Computed values

MACE-MPA-0 (machine-learned potential) run on alpha-quartz GeO2 (P3121), neutral copper interstitial defect (Cu_i), 27-atom supercell, Ge-rich conditions finished: E_f = 1.6 eV
LDA run on Au4LaRbO8 (I-4), neutral gold self-interstitial (Au_i), relative to the pure elements, supercell of 28 atoms (remark: doubtful: it includes the strain energy of another functional's geometry) finished: E_f = 3.9 eV
LDA run on PbTe (I4/mmm), neutral Pb vacancy, under +1% of biaxial strain in the (001) plane, 32-atom cell, Pb-rich (remark: doubtful) finished: E_f = 2.1 eV
PBEsol run on ordered Ge0.25Si0.75O2 (Cmmm), neutral vacancy on the silicon sublattice (V_Si) (site 2 of 2), relative to the pure elements, supercell of 24 atoms finished: E_f = 14.2 eV
rVV10 run on NbMo3S8 (Pmm2), neutral Nb-on-Mo antisite (site 2 of 3), 24-atom cell, from the pure elements (remark: doubtful: it includes the strain energy of another functional's geometry) finished: E_f = -0.4 eV
PET-OMat-S (machine-learned potential) run on CdP2 (Pna21), neutral vacancy on the phosphorus sublattice (V_P) (site 1 of 2), 24-atom supercell, P-rich conditions finished: E_f = 1.7 eV
PBE run on BiPd2Sb (P-6m2), neutral vacancy on the antimony sublattice (V_Sb), relative to the pure elements, supercell of 32 atoms finished: E_f = 1.6 eV
PBE run on In3GaAs4 (P1), neutral In vacancy (site 3 of 3), 32-atom cell, from the pure elements (remark: doubtful: it includes the strain energy of another functional's geometry) finished: E_f = 2.5 eV
PBEsol run on Si3C (P3m1), neutral carbon on the silicon site (C_Si) (site 3 of 9), 36-atom supercell, C-rich conditions finished: E_f = -0.6 eV
PBE run on ZnSe, neutral vacancy on the zinc sublattice (V_Zn), 32-atom supercell, Se-rich conditions finished: E_f = 1.8 eV
PBE run on ordered AlSe0.5S0.5, neutral vacancy on the sulfur sublattice (V_S) in a sheet, relative to the pure elements, supercell of 36 atoms (remark: doubtful: it includes the strain energy of another functional's geometry) finished: E_f = 3.6 eV
PET-OMAD-S (machine-learned potential) run on GeSi2C2Sn (P3m1), neutral Si-on-Ge antisite (site 2 of 2), 36-atom cell, from the pure elements finished: E_f = -0.2 eV